Calculations on ZrTiNbSb (I4/mmm) with HSE06 yield a computed energy band gap of 0.0 eV.